Calculated properties

crystal & space group & system & theory & directional harmonic mean hole mass ⟨1/mh*⟩⁻¹ [m_e] \\
\hline
lead bismuth hafnium oxide (PbBi2HfO6) & R32 & pressure: 6 GPa & WC & 0.693 \\